Computed values

Calculations on the tin–copper complex (Sn_Hf–Cu_i) in monoclinic HfO2 (q = +2, S = 1/2, approximately C1 symmetry) with DD-PBE0 on HSE06 geometries yield a N↑ − N↓ summed over all Cu atoms of 0.63 electrons, a N↑ − N↓ summed over all Hf atoms of 0.00 electrons, a N↑ − N↓ summed over all O atoms of 0.38 electrons and a N↑ − N↓ summed over all Sn atoms of 0.00 electrons.